Simulation summary

## Sc$_{2}$Zr$_{5}$O$_{13}$ (R3), neutral Sc-site vacancy (V$_\text{Sc}$), scandium chemical potential at its upper limit
r2SCAN results
ΔE$_{f}$: 12.6 eV